With vdW-DF-C09, we obtain for rocksalt BaSe (uniaxially strained by -1.5% along [110], zero transverse strain) a hole mass (harmonic mean over directions) of 0.508 m_e, an energy relative to the unstrained cell of 1.868 meV/atom and a uniaxial stress, positive in tension of -1.147 GPa.
With DFT-LDA, we obtain for rocksalt BaO a hole mass (harmonic mean over directions) of 0.935 m_e, a shear modulus (Hill average) of 40.69 GPa, a Young's modulus (Hill average) of 105.5 GPa, an elastic constant C11 of 156.0 GPa and an elastic constant C12 of 51.32 GPa. As measured, it has a shear modulus of 36 GPa (298 K), a C11 of 126 GPa and a C12 of 48.1 GPa (single crystal, 293 K, ultrasonic).
Calculations on ScInN2 [R-3m] with vdW-DF-cx yield a hole mass (harmonic mean over directions) of 0.413 m_e.
With AM05, we obtain for KZnAs [P-6m2] a hole mass (harmonic mean over directions) of 0.151 m_e.
With DFT-LDA, we obtain for Li2CN2 [I4/mmm] ((001)-plane biaxial strain: +3%, cell clamped out of plane) a hole mass (harmonic mean over directions) of 1.099 m_e, an energy relative to the unstrained cell of 5.366 meV/atom and a mean in-plane stress, positive in tension of 2.794 GPa.
Calculations on In2GaP3 [I-4m2] with GGA-PBE yield a hole mass (harmonic mean over directions) of 0.127 m_e.
With RPBE, we obtain for B2AsSb [R3m] (uniaxially strained by +1.5% along [0001], zero transverse strain) a hole mass (harmonic mean over directions) of 0.219 m_e, an energy relative to the unstrained cell of 2.903 meV/atom and a uniaxial stress, positive in tension of 3.756 GPa.
With rev-vdW-DF2, we obtain for Cu2O [Pn-3m] a hole mass (harmonic mean over directions) of 0.400 m_e. Experiment gives it a hole mass of 0.58 m_e (cyclotron resonance).
With GGA-PBEsol, we obtain for CaMg2N2 [P-3m1] a hole mass (harmonic mean over directions) of 0.456 m_e.
With GGA-PBE, we obtain for tetragonal PbTiO3 a hole mass (harmonic mean over directions) of 0.494 m_e.
Calculations on beta-cristobalite SiO2 [I-42d] with r²SCAN (remark: doubtful) yield a hole mass (harmonic mean over directions) of 3.224 m_e.
With GLLB-SC, we obtain for ordered Sc0.5Al0.5N [P4/mmm] (under uniaxial strain of -1.5% in the [110] direction) a hole mass (harmonic mean over directions) of 0.409 m_e.
Calculations on antifluorite Na2O with PBE+D3(BJ) (remark: doubtful) yield a hole mass (harmonic mean over directions) of 5.050 m_e.
Calculations on beta-SiC (under uniaxial strain of +1% in the [110] direction) with rSCAN yield a hole mass (harmonic mean over directions) of 0.463 m_e. In the lab, unstrained SiC (3C, F-43m) shows a hole mass of 0.45 m_e.
Calculations on zinc-blende InP [F-43m] with r²SCAN yield a hole mass (harmonic mean over directions) of 0.165 m_e. In the lab, it shows a hole mass of 0.4 m_e (298 K).
Calculations on vacancy-ordered double perovskite Cs2SnCl6 ((001) in-plane biaxial strain of -1%) with GLLB-SC (remark: doubtful) yield a hole mass (harmonic mean over directions) of 2.096 m_e.